compound	system	functional	result
second transition state for Si–N bond cleavage in SiF3-N(CH3)2 (SiCN cluster model) by H3PO4 in aqueous solution	3 further explicit waters, etchant at 1 mol/L, associative path; at this point: Si-O forms	B3LYP-D4/C-PCM	Si-N bond distance (bond to the leaving group) 1.953 Å; modulus of the imaginary frequency ωi 70 cm-1; forming Si–O bond distance 3.009 Å; attack angle relative to the bond to the leaving group 95 deg
first intermediate in the aqueous cleavage of the Si-N bond of SiF3-NHSiF3 (a cluster model of silicon nitride) by F⁻	3 further explicit waters, etchant at 1 mol/L, associative path; at this point: adduct	B3LYP-D4/C-PCM	Si-N bond distance (bond to the leaving group) 1.733 Å
first transition state in the aqueous cleavage of the Si-N bond of SiF3-N(SiH3)2 (a cluster model of silicon nitride) by water	2 further explicit waters, in pure water, associative path; at this point: Si-O forms	B3LYP-D4/C-PCM	Si-N bond distance (bond to the leaving group) 1.683 Å; modulus of the imaginary frequency ωi 118 cm-1; forming Si–O bond distance 2.550 Å; attack angle relative to the bond to the leaving group 81 deg
first-formed intermediate of the aqueous etch step in which H2O, with the help of NH3, breaks the Si-N bond of Si(NHSiH3)2(NH2)-NHSiH3 (a cluster representing silicon nitride)	3 further explicit waters, etchant at 1 mol/L, associative path; at this point: adduct	B3LYP-D4/C-PCM	Si-N bond distance (bond to the leaving group) 1.764 Å; silicon–oxygen distance in the new bond 1.879 Å; angle between the newly formed bond and the leaving-group bond 88 deg
the sixth intermediate in the aqueous cleavage of the Si-N bond of Si(NH2)2-NH in the ring Si(NH2)2NH(SiH2NH) (a cluster model of silicon nitride) by water (helped by H3PO4)	3 further explicit waters, etchant at 1 mol/L, associative path; at this point: adduct	B3LYP-D4/C-PCM	Si-N bond distance (bond to the leaving group) 2.163 Å; silicon–oxygen distance in the new bond 1.655 Å; angle between the newly formed bond and the leaving-group bond 91 deg
the second transition state in the aqueous cleavage of the Si-N bond of Si(CH3)(NH2)2-NHSiH3 (a cluster model of SiCN) by water (helped by NH3)	3 further explicit waters, etchant at 1 mol/L, associative path; at this point: H transfer	B3LYP-D4/C-PCM	Si-N bond distance (bond to the leaving group) 1.762 Å; modulus of the imaginary frequency ωi 908 cm-1
product complex of the gas-phase ligand exchange Al(N(CH3)2)3 + Si2H6 → AlH(N(CH3)2)2 + CH3N(CH3)SiH2SiH3	singlet	ωB97X-D3(BJ)	r_Si–N (bond formed during the reaction) 1.80 Å; Mayer bond order of the Si–N bond formed in the reaction 0.89
aqueous first transition state for Si-N bond cleavage of Si(NHSiH3)F2-NHSiH3, a Si3N4 cluster, by H3PO4 plus H3O⁺	3 further explicit waters, etchant at 1 mol/L, its parts already together, associative path; at this point: Si-O forms	B3LYP-D4/C-PCM	Si-N bond distance (bond to the leaving group) 1.666 Å; modulus of the imaginary frequency ωi 35 cm-1; forming Si–O bond distance 2.684 Å; attack angle relative to the bond to the leaving group 75 deg
second TS of Si-N bond breaking in the Si₃N₄ model cluster Si(NH2)2(OH)-NH2 by HF together with HCl in aqueous solution	3 further explicit waters, etchant at 1 mol/L, its parts already together, associative path; at this point: 2 H transfers	B3LYP-D4/C-PCM	Si-N bond distance (bond to the leaving group) 1.990 Å; modulus of the imaginary frequency ωi 724 cm-1
second saddle point along the aqueous acid-hydrolysis pathway for Si-N bond scission in SiF3-N(CH3)SiH3 by H3O⁺ (SiCN cluster model)	3 further explicit waters, etchant at 1 mol/L, associative path; at this point: H transfer	B3LYP-D4/C-PCM	Si-N bond distance (bond to the leaving group) 1.779 Å; modulus of the imaginary frequency ωi 934 cm-1
second activated complex in the rupture of the Si–N bond of Si(NH2)F2–NHSiH3 (a cluster mimicking silicon nitride) by H2PO4⁻ in aqueous medium	3 further explicit waters, etchant at 1 mol/L, associative path; at this point: Si-O forms	B3LYP-D4/C-PCM	Si-N bond distance (bond to the leaving group) 1.719 Å; modulus of the imaginary frequency ωi 76 cm-1; forming Si–O bond distance 2.774 Å; attack angle relative to the bond to the leaving group 177 deg
product complex of the gas-phase ligand exchange Rh(Me-amd)(CO)2 + SiH2Cl2 → RhCl(CO)2 + SiH2ClN(C(CH3)(NCH3))(CH3)	singlet; Me-amd: N,N'-dimethylacetamidinate	ωB97X-D3(BJ)	r_Si–N (bond formed during the reaction) 1.75 Å; Mayer bond order of the Si–N bond formed in the reaction 1.00
fourth transition state in the aqueous cleavage of the Si-N bond of Si(CH3)(NH2)2-NHSiH3 (a cluster model of SiCN) by two HF	3 further explicit waters, etchant at 1 mol/L, its parts already together, associative path; at this point: H transfer	B3LYP-D4/C-PCM	Si-N bond distance (bond to the leaving group) 1.923 Å; modulus of the imaginary frequency ωi 953 cm-1
first transition state in the aqueous cleavage of the Si-N bond of Si(NH2)3-NH2 (a cluster model of silicon nitride) by water	1 further explicit water, in pure water, associative path; at this point: Si-O forms and 2 H transfers	B3LYP-D4/C-PCM	Si-N bond distance (bond to the leaving group) 1.877 Å; modulus of the imaginary frequency ωi 291 cm-1; forming Si–O bond distance 2.269 Å; attack angle relative to the bond to the leaving group 77 deg
the reactant complex of the gas-phase ligand exchange Hf(N(CH3)2)4 + SiH2Cl2 → Hf(N(CH3)2)3Cl + SiH2ClN(CH3)2	singlet	ωB97X-D3(BJ)	r_Si–N (bond formed during the reaction) 1.80 Å; Mayer bond order of the Si–N bond formed in the reaction 0.89
the second transition state in the aqueous cleavage of the Si-N bond of SiF3-NHSi(NH2)3 (a cluster model of silicon nitride) by HF2⁻	3 further explicit waters, etchant at 1 mol/L, associative path; at this point: Si-F forms	B3LYP-D4/C-PCM	Si-N bond distance (bond to the leaving group) 1.753 Å; modulus of the imaginary frequency ωi 110 cm-1; forming Si–F bond distance 2.544 Å; attack angle relative to the bond to the leaving group 81 deg